formula & theory & remark & result \\
\hline
CCN* -> C2* + N* on PtSi(011) with Si termination, in the b < a < c setting & RPBE//rev-vdW-DF2 & the surface itself rearranges & activation barrier from the adsorbed reactant 3.48 eV \\
the reaction COOH* → CO2* + H* on Ru(10-11) & rev-vdW-DF2 & this method missed its lab check & activation barrier from the adsorbed reactant 0.82 eV \\
the reaction MoO2(NH2)Br* → MoO2(HBr)(NH)* on Mo/N-terminated β-Mo2N(001) & optB88-vdW//rev-vdW-DF2 & the same calculation in rev-vdW-DF2 missed its lab check; the program warned about an electronic state; only an estimate, as no saddle converged; the top lies below the separated reactants or products & activation barrier from the adsorbed reactant 2.71 eV \\
decomposition CH2CHCHC* → CHCHCHC* + H* over Al-terminated γ-TiAl(110) & RPBE//rev-vdW-DF2 & - & activation barrier from the adsorbed reactant 0.87 eV \\
AlH2(N(CH3)2)* → AlH2* + N(CH3)2* on the Al-terminated Al3Ti(110) surface & RPBE//rev-vdW-DF2 & - & activation barrier from the adsorbed reactant 0.84 eV; energy of the transition state relative to the gas-phase reactant -0.57 eV \\
surface reaction BHCl_ads → BH_ads + Cl_ads on single-crystal Rh(111) & RPBE//rev-vdW-DF2 & - & activation barrier from the adsorbed reactant 0.16 eV \\
SiH2CH3* → CH3* + SiH2* on Si-terminated tetragonal MoSi2(112) & optB88-vdW//rev-vdW-DF2 & the same calculation in rev-vdW-DF2 missed its lab check; only an estimate, as no saddle converged & activation barrier from the adsorbed reactant 1.02 eV \\
the reaction CH3F* → CH3* + F* on Ru/Si-terminated CsCl-type RuSi(110) & RPBE//rev-vdW-DF2 & the reactant is unbound in this method, so this means little & activation barrier from the adsorbed reactant 1.10 eV \\